Computed values

InBPSb (space group R3m, rhombohedral) (-1% uniaxial strain along [0001]) was studied in DFT-r2SCAN, where its strain-induced change in total energy equals 1.266 meV atom⁻¹ and its tension-positive uniaxial stress equals -1.787 GPa.

Within CHGNet 0.3.0 (machine-learned potential), BaNi₂P₂ (space group I4/mmm, tetragonal) (+1.2% biaxial strain in the (001) plane) is found to have a strain-induced change in total energy of 0.854 meV atom⁻¹ and a mean in-plane stress (negative in compression) of 0.486 GPa.

half-Heusler NbRuSb (space group F-43m) (-2.4% biaxial strain in the (001) plane) was studied in DFT-r2SCAN, where its strain-induced change in total energy equals 21.54 meV atom⁻¹ and its mean in-plane stress (negative in compression) equals -7.324 GPa.

Within PET-OMAD-S (machine-learned potential), TiNbVW (space group F-43m, cubic) (+1.5% biaxial strain in the (001) plane, other dimensions held) is found to have a strain-induced change in total energy of 7.666 meV atom⁻¹ and a mean in-plane stress (negative in compression) of 5.151 GPa.

K₃P (space group P6₃/mmc, hexagonal) (+3.6% biaxial strain in the (0001) plane) was studied in PET-OMat-S (machine-learned potential), where its strain-induced change in total energy equals 9.137 meV atom⁻¹ and its mean in-plane stress (negative in compression) equals 1.033 GPa.

Within DFT-PBEsol, Ag₂PbBr₄ (space group C2/m, monoclinic) (-0.75% biaxial strain in the (010) plane) (remark: doubtful) is found to have a strain-induced change in total energy of 0.222 meV atom⁻¹.

Within MACE-MPA-0 (machine-learned potential), FeB-type TiSi (space group Pnma, orthorhombic) (-0.5% biaxial strain in the (001) plane) is found to have a strain-induced change in total energy of 0.707 meV atom⁻¹ and a mean in-plane stress (negative in compression) of -1.550 GPa.

Within MS1, ordered AlP₀.₅Sb₀.₅ (space group R3m, rhombohedral) (-4.5% biaxial strain in the (10-10) plane) is found to have a strain-induced change in total energy of 48.17 meV atom⁻¹ and a mean in-plane stress (negative in compression) of -7.098 GPa.

ordered Ba₂Si₀.₅Ge₀.₅S₂Se₂ (space group Pm, monoclinic) (-0.75% uniaxial strain along [010]) was studied in DFT-r2SCAN, where its strain-induced change in total energy equals 0.295 meV atom⁻¹ and its tension-positive uniaxial stress equals -0.432 GPa.

Within PET-OMat-S (machine-learned potential), ordered Mg₀.₅Cd₀.₅Se (space group P-4m2, tetragonal) (+1.5% biaxial strain in the (100) plane) is found to have a strain-induced change in total energy of 2.863 meV atom⁻¹ and a mean in-plane stress (negative in compression) of 1.080 GPa.

Within r2SCAN+rVV10, YScIn₂N₄ (space group C2/m, monoclinic) (+2.4% biaxial strain in the (001) plane, other dimensions held) is found to have a strain-induced change in total energy of 18.85 meV atom⁻¹ and a mean in-plane stress (negative in compression) of 9.315 GPa.

hawleyite (CdS) (+1.5% shear strain between [110] and [001]) was studied in SCAN+rVV10, where its strain-induced change in total energy equals 0.533 meV atom⁻¹ and its shear stress component equals 0.502 GPa.